A neutral Cu interstitial in HfO2 in P42/nmc (24-atom cell) was studied in PBEsol (remark: doubtful: the moment doesn't fit the electron count, so bands are partly filled on this k-mesh), where its total spin moment ms of the cell equals 0.524 μ_B and its largest local spin magnetic moment μ_spin equals 0.097 μ_B.
A V_{Mo}⁰ center (site 3 of 4) in ordered MoS₁.₇₅Se₀.₂₅ in P3m1 (48-atom cell) was studied in PBE+D3(BJ) (remark: doubtful: the moment doesn't fit the electron count, so bands are partly filled on this k-mesh), where its total spin moment ms of the cell equals 0.755 μ_B and its largest local spin magnetic moment μ_spin equals 0.079 μ_B.
Within LAK, C substituting for N (site 2 of 2) in beta-Si3N4 in P63/m (1 in 24) is found to have a total spin moment ms of the cell of 1 μ_B and a largest local spin magnetic moment μ_spin of 0.396 μ_B.
Within PBEsol, a V_{Si}⁰ center in titanium orthosilicate in F-43m (24-atom cell) is found to have a total spin moment ms of the cell of 4 μ_B and a largest local spin magnetic moment μ_spin of 0.703 μ_B.
Within r2SCAN, a Sb_{Zr} center in barium zirconate in I4/mcm (1 in 6) (remark: doubtful) is found to have a total spin moment ms of the cell of 0.111 μ_B and a largest local spin magnetic moment μ_spin of 0.020 μ_B.
Sb substituting for Se (site 2 of 2) in Cd2Zn2Se3Te in Pmm2 (1 in 12) was studied in PBE (remark: doubtful), where its total spin moment ms of the cell equals 0.134 μ_B and its largest local spin magnetic moment μ_spin equals 0.021 μ_B.
Within HSE06, an Ag_{Cd} center in MgCdSSe in P3m1 (1 in 9) (remark: doubtful) is found to have a total spin moment ms of the cell of 1 μ_B and a largest local spin magnetic moment μ_spin of 0.168 μ_B.
A Cl_{O} center (next to 1 Ti) in tetragonal perovskite PTO (5.56% Cl) was studied in PBEsol (remark: doubtful: the moment doesn't fit the electron count, so bands are partly filled on this k-mesh), where its total spin moment ms of the cell equals 0.730 μ_B and its largest local spin magnetic moment μ_spin equals 0.260 μ_B.
A Sb_{Cd} center in CsNiCl3-type cesium cadmium bromide (1 in 6) was studied in LDA (remark: doubtful: the moment doesn't fit the electron count, so bands are partly filled on this k-mesh), where its total spin moment ms of the cell equals 0.750 μ_B and its largest local spin magnetic moment μ_spin equals 0.574 μ_B.
A neutral N vacancy (next to 3 Si) in ZrSi5N8 in I-4 (28-atom cell) was studied in PBE, where its total spin moment ms of the cell equals 1 μ_B and its largest local spin magnetic moment μ_spin equals 0.076 μ_B.
Within PBEsol, Sn substituting for Al (site 2 of 4) in Al4Te2SeS in P3m1 (1 in 16) (remark: doubtful) is found to have a total spin moment ms of the cell of 0.000 μ_B and a largest local spin magnetic moment μ_spin of 0.000 μ_B.
A Se_{I} center in Na₃Cl₂I in P-3m1 (1 in 4) was studied in PBEsol0 (remark: doubtful), where its total spin moment ms of the cell equals 1 μ_B.